Calculations on Cl_O in amorphous In-Zn oxide (In:Zn = 1:2) (at an O position whose bonds measured 1.95 and 2.03 Å to Zn and 2.12 and 2.51 Å to In before the defect was created) with HSE06 (relaxed in HSE06) (remark: a learned potential made the glass; not checked against measurements; one site in one model) yield a Fermi level, counted upwards from the conduction band minimum, at which the ion takes two electrons and parts into a neutral O vacancy and a distant ion (charge +1) of 0.80 eV.
With HSE06, we obtain for fluorine substituting for oxygen in amorphous InGaZnO4 generated with a cooling rate of 3 K/ps (parent site O, CN = 3: Ga (1.84 Å), In (2.06 Å), In (2.12 Å)) (remark: a learned potential made the glass; not checked against measurements; one site in one model) a Fermi level, counted upwards from the conduction band minimum, at which the ion takes two electrons and parts into a neutral O vacancy and a distant ion (charge +1) of 0.65 eV.
Calculations on Cl_O in amorphous Ga-Zn oxide (Ga:Zn = 1:1) (site: O, original bonds: O–Ga 1.83 Å, O–Ga 1.84 Å, O–Zn 1.98 Å) with DD-PBE0 (remark: a learned potential made the glass; not checked against measurements; one site in one model; includes a lasting rearrangement of the glass) yield a Fermi level, counted upwards from the conduction band minimum, at which the ion takes two electrons and parts into a neutral O vacancy and a distant ion (charge +1) of -0.52 eV.
Calculations on Cl_O in amorphous In-Zn oxide (In:Zn = 1:1) (parent site O, CN = 3: Zn (1.95 Å), In (2.05 Å), In (2.11 Å)) with HSE06 (remark: a learned potential made the glass; not checked against measurements; one site in one model; includes a lasting rearrangement of the glass) yield a Fermi level, counted upwards from the conduction band minimum, at which the ion takes two electrons and parts into a neutral O vacancy and a distant ion (charge +1) of 0.80 eV.